LAK gives HfSnO4 in Pmmm, No. 47 (at the lattice parameters of HfTiO4) a hole conductivity effective mass (directional harmonic mean) of 1.601 m0. PW91 predicts that InGa2N3 in P3m1, No. 156 has a hole conductivity effective mass (directional harmonic mean) of 0.340 m0. r2SCAN+rVV10 predicts that Sn2OF2 in C2/m, No. 12 ((001) plane strained biaxially by +1%, remaining dimensions unchanged) (remark: doubtful: the k-points may have missed a band edge, or a crossing of bands) has a hole conductivity effective mass (directional harmonic mean) of 0.969 m0. optB88-vdW gives barium manganese trioxide in R3m, No. 160 ((0001)-plane biaxial strain: +3%) (remark: doubtful) a hole conductivity effective mass (directional harmonic mean) of 3.495 m0. r2SCAN predicts that a 2D sheet of ScSbSe3 has a hole conductivity effective mass (directional harmonic mean) of 0.417 m0. PBEsol gives Mg2GeSiN4 in P21, No. 4 ((010)-plane biaxial strain: -1%) a hole conductivity effective mass (directional harmonic mean) of 1.619 m0, an E(ε) − E(0) of 2.694 meV atom⁻¹ and a mean in-plane normal stress in the tension-positive convention of -3.783 GPa. PBEsol gives Li3Ag2F5 in Immm, No. 71 a hole conductivity effective mass (directional harmonic mean) of 2.148 m0. As measured, unstrained GaP (zincblende, F-43m) has a hole mass of 0.5 m_e (300 K). LDA gives 2H-gallium monophosphide ((10-10)-plane biaxial strain: +0.8%) a hole conductivity effective mass (directional harmonic mean) of 0.211 m0.